DFT results

tetragonal Ni2NCl [P-4m2, no. 115] by PET-OMat-S (machine-learned potential) (remark: without LO-TO splitting) → highest zone-center phonon frequency 650 cm⁻¹
orthorhombic TaVO5 [Cmmm, no. 65] by DFT-r2SCAN → formation energy -2.52 eV per atom
trigonal CdSiCS [P3m1, no. 156], -1% axial strain in the [0001] direction by DFT-PBE → lowest optical phonon at the zone centre (negative if imaginary) 80.60 cm⁻¹
MoS3 (molybdenum(VI) sulfide), sheet, +1.5% uniaxial strain along the shortest lattice vector, other dimensions fixed by DFT-PBE (remark: doubtful: the cells may differ in a second way, such as a distortion that only some of them made, so their differences needn't come from the stated change) → mean electron effective mass 1.84 electron masses
orthorhombic PbHfO3 (lead hafnium oxide) [Pbam, no. 55], -0.5% axial strain in the [010] direction by DFT-PBE → energy relative to the unstrained cell 0.264 meV/atom, uniaxial stress, positive in tension -1.039 GPa
orthorhombic EuPdGe2 [Immm, no. 71] by PBE+U → largest spin moment on one atom 6.720 μB
rhombohedral InBPAs [R3m, no. 160] by PET-MAD-S 1.6 (machine-learned potential) → volume 18.8 Å³ per atom
rock-salt zinc monoxide, +4.5% biaxial strain parallel to (001) by PBE+D3(BJ) → theoretical smallest direct gap 1.832 eV [measured: unstrained ZnO (P63mc): band gap 3.2 eV (bulk)]